Simulation summary

We ran r²SCAN+rVV10 on a surface Si atom (bonded to H and 2 Si, and to S of the adsorbate; 1.4 Å below the adsorbate-free surface's top heavy atom) beside adsorbed atomic S on dimerized Si(100) (2×1) fully covered by OH/H pairs, one per dimer, with the OH groups in line along one side of the row (coverage 0.85 per nm²) (remark: a bond of the surface opens) and found that its bond length d(Si-H) is 1.49 Å, its bonded Si–Si distance is 2.35 Å and its surface–adsorbate Si–S bond length is 2.16 Å.